Computed values

According to RPBE + defect scattering theory, O at a vacancy of Al near Al on Zr's site in Zr4Al3 (P6/mmm) (replacing one 2d Zr atom) (remark: not checked against measurements) has a Tr(Δρ_0)/(3c) (c → 0) of 61.8 μΩ cm per at.%.

According to PBEsol + defect scattering theory, an O interstitial defect (O_i) in Pt2Al3 intermetallic (P-3m1, trigonal) (after kicking one platinum atom out of its site) (remark: not checked against measurements; less reliable, as a host atom has left its site; spin-orbit coupling would change it) has a Tr(Δρ_0)/(3c) (c → 0) of 34.6 μΩ cm per at.%.

According to LAK + defect scattering theory, an O interstitial defect paired with a missing Lu atom (O_i–v_Lu) in lutetium monosilicide (Cmcm, orthorhombic) (remark: not checked against measurements; probably only metastable against splitting into two defects) has a Tr(Δρ_0)/(3c) (c → 0) of 66.3 μΩ cm per at.%.

According to RPBE + defect scattering theory, Cl at a vacancy of Al near Al on Cu's site in copper dialuminide (I4/mcm, tetragonal) (remark: not checked against measurements) has a Tr(Δρ_0)/(3c) (c → 0) of 13.2 μΩ cm per at.%.

At the r²SCAN + defect scattering theory level, the reconfigured defect derived from C substituting for Rh in rhodium silicide (Pnma, orthorhombic) (remark: not checked against measurements; only the initial slope, as a whole at.% may add far less; a host atom left its site as it relaxed) shows a Tr(Δρ_0)/(3c) (c → 0) of 279 μΩ cm per at.%, a dilute-limit defect resistivity per at.% for current along a of 604 μΩ cm per at.%, a dilute-limit defect resistivity per at.% for current along b of 62.6 μΩ cm per at.% and an out-of-plane (c-axis) residual resistivity per at.%, dilute limit of 171 μΩ cm per at.%.